In-substituted 4H-SiC (P63mc, 6.25% of C atoms replaced, dopant density 3.0×10²¹ cm⁻³) (periodic array of neutral dopants, site beside 4 Si (hexagonal), at the undoped r2SCAN lattice, site symmetry 3m, no spin-orbit coupling) was studied in LAK on r2SCAN geometries (remark: not checked against measurements; another form is close in energy, and other methods may prefer it), where its calculated mean energy of the third-lowest majority-spin impurity band in the gap (above the valence band edge) equals 2.62 eV, its calculated bottom of the third-lowest majority-spin impurity band in the gap (above the valence band edge) equals 2.14 eV, its calculated top of the third-lowest majority-spin impurity band in the gap (above the valence band edge) equals 3.39 eV, its filling of the third-lowest majority-spin impurity band in the gap equals 60 %, its share on In of the third-lowest majority-spin impurity band in the gap equals 31 % and its share on In's neighbors of the third-lowest majority-spin impurity band in the gap equals 27 %. Within PBEsol on r2SCAN+rVV10 geometries, rutile TiO2 with 2 Sc for Ti and 1 O vacancy in 8 formula units (lowest arrangement found, (001) film at +2% biaxial strain, space group Imm2, the ideal rutile cell's axes a ≤ b) (remark: this method missed its lab check) is found to have an ε_∞,aa of 5.66, an electronic dielectric constant ε_∞ along b of 5.66 and an electronic (ion-clamped) permittivity along c of 6.42. the gas-phase reaction SiCl2(AsH3) → SiCl2 + AsH3 was studied in r2SCAN-D4//PBE0-D3(BJ) (remark: not checked against measurements), where its bond dissociation energy at 298 K (as an enthalpy) equals 26.9 kJ/mol. A B–vacancy defect pair (B(Si)–Va(C)) in 4H-SiC (4H polytype, charge 0, spin 1/2, on the hexagonal site of C and the quasi-cubic site of Si, about Cs symmetry, nucleus: Si with 4 C at 1.88 Å, 3.04 Å from the atom with the most spin) was studied in r2SCAN on HSE06 geometries (remark: the isotropic part lacks core polarization), where its ²⁹Si isotropic hf coupling (A_xx + A_yy + A_zz)/3 equals -25.7 MHz and its ²⁹Si anisotropic hyperfine parameter b (with A∥ = a + 2b) equals -2.25 MHz. an S vacancy near the interface of amorphous SiO2 on monolayer MoS2 (1.5 Å into the monolayer MoS2 from interface 1, total charge +1, reaction: H in the S vacancy → the vacancy + H on a nearby anion) was studied in HISS (remark: one path at one site in one model; may include a change elsewhere in the stack; not checked against measurements), where its forward barrier height equals 1.75 eV, its reverse reaction barrier equals 1.40 eV and its reaction energy (negative = exothermic) equals 0.35 eV. a slab model of the monoclinic ZrO2 (110) surface (P21/c, free-standing, 8 cation layers) (with 3 HF taken up on each face per 39 Å² cell) was studied in one-shot HSE06 on r2SCAN+rVV10 orbitals and geometries (remark: not checked against measurements), where its specific surface energy (mean of both faces, relative to the crystal and free HF at 0 K) equals -0.9 J/m², its total energy referenced to the bulk monoclinic (P21/c) crystal and isolated HF molecules at T = 0 K equals -259.5 meV per cation and its [E(slab + n HF) − E(bare slab) − n E(HF)]/n equals -1.793 eV. An I atom (bonded to Al of the surface) of reacted TiI4 (split into I3Ti (on Al and O) and I (on Al)) on bare α-Al2O3(0001) (coverage 0.73 per nm²) was studied in PBEsol ΔSCF on r2SCAN+rVV10 geometries (remark: its lab check passed, but had no case like this; other products may be lower), where its I 3d5/2 core ionization energy (relative to the vacuum level of the surface with no adsorbate, calibrated using one experimental peak) equals 623.65 eV. The reaction O-[C3H9Si]* + HfCp(NMe2)3 → O-Hf(C5H5)(NMe2)2* + [C3H9Si]NMe2 (HfCp(NMe2)3 = (cyclopentadienyl)tris(dimethylamido)hafnium) at a full inhibitor layer of (dimethylamino)trimethylsilane (bound by SiMe3(NMe2) + H* → SiC3H9* + C2H7N; 2.5 per nm²) on OH-terminated amorphous HfO2 (6.7 OH nm⁻²) (1.19 nm² cell) was studied in ωB97M-V//r2SCAN+rVV10 (remark: not checked against measurements; one patch of a glass that a learned potential made; other bonds change too), where its reaction energy before product desorption, relative to the separated reactants equals 0.06 eV.